Crystal	Symmetry	System	Theory	Remark	Formation energy [eV]
Ba1 Bi1 La1 Ni1 O6	Cm, No. 8	v_Ba (q = 0), 40-atom cell, from the pure elements	WC	doubtful: it includes the strain energy of another functional's geometry	7.28